Simulation summary

La₂ScSnC in P4/mmm, tetragonal / r²SCAN / worst-axis ρ0λ: 23.9 ×10⁻¹⁶ Ω m²
Mg₄GaSn₂ in P1, triclinic / r²SCAN / worst-axis ρ0λ: 42.6 ×10⁻¹⁶ Ω m²
Y₃Pd₃Al₈ in Immm, orthorhombic / r²SCAN / worst-axis ρ0λ: 30.6 ×10⁻¹⁶ Ω m²
Ca₂Rh₅InAs₂ in P4/mbm, tetragonal / r²SCAN / worst-axis ρ0λ: 63.3 ×10⁻¹⁶ Ω m²
MnAuSb2 in Pm / r²SCAN / worst-axis ρ0λ: 11.7 ×10⁻¹⁶ Ω m² / current spin polarisation P: 26 %
ZrPd₇Al₂ in I4/mmm, tetragonal / r²SCAN / worst-axis ρ0λ: 49.2 ×10⁻¹⁶ Ω m²
SrFeAl₄ in Pmma, orthorhombic / r²SCAN / worst-axis ρ0λ: 110 ×10⁻¹⁶ Ω m²
Sc₂PtB₆ in Pbam, orthorhombic / r²SCAN / worst-axis ρ0λ: 33.4 ×10⁻¹⁶ Ω m²
Ba₂ScPd₃Sb₄ in P4̄m2, tetragonal / r2SCAN+rVV10 / worst-axis ρ0λ: 107 ×10⁻¹⁶ Ω m²
La₂CuAl₂ in C2/m, monoclinic / r²SCAN / worst-axis ρ0λ: 31.8 ×10⁻¹⁶ Ω m²
Ba₂In₄Sn₃Ge in P4̄m2, tetragonal / r²SCAN / worst-axis ρ0λ: 129 ×10⁻¹⁶ Ω m²
MnCu₄Au in Pmmm, orthorhombic / r²SCAN / worst-axis ρ0λ: 22.1 ×10⁻¹⁶ Ω m²